r2SCAN with HSE06 band edges run on zircon-type scandium(III) phosphate [I4_1/amd, No. 141], carbon atom occupying an oxygen lattice site, in the growth that favours it most (remark: further charges may be stable) finished: midgap formation energy = 4.64 eV
r2SCAN with HSE06 band edges run on wurtz-kesterite Ag2S4SiZn, antisite silicon on the zinc sublattice, in the growth that favours it most (remark: further charges may be stable) finished: midgap formation energy = 2.03 eV
r2SCAN with HSE06 band edges run on Cu2GeHgS3Se [Cm, No. 8], lanthanum atom occupying a mercury lattice site, in the growth that favours it most finished: midgap formation energy = 1.36 eV
r2SCAN with HSE06 band edges run on ordered Ga0.5Al0.5P [P-4m2, No. 115], antisite gallium on the aluminum sublattice, in the growth that favours it most finished: midgap formation energy = 0.01 eV